MnF3 (manganese(III) fluoride) in C2/c, No. 15
functional: r²SCAN+U
formation energy: -2.8 eV per atom
experiment: formation enthalpy -1071.1 kJ/mol (298 K)

scandium vanadium oxide (Sc2V4O9) in P-3c1, No. 165
functional: r2SCAN
formation energy: -3.0 eV per atom

CuZn2GaS4 in I-42m
functional: HSE06
formation energy: -0.9 eV per atom

Fe2GeO5 in P-1, No. 2
functional: r²SCAN+U
formation energy: -1.8 eV per atom

strontium bismuth oxide (Sr5Bi3O12) in P-1, No. 2
functional: r2SCAN
formation energy: -2.1 eV per atom

Sr3GeO5 in I4cm, No. 108
functional: r²SCAN+rVV10
formation energy: -2.8 eV per atom

Fe-Ir compound Fe5Ir in P-3m1, No. 164
functional: r2SCAN
formation energy: -0.1 eV per atom

Fe-Ni compound Fe3Ni13 in Im-3m, No. 229
functional: r2SCAN
formation energy: -0.1 eV per atom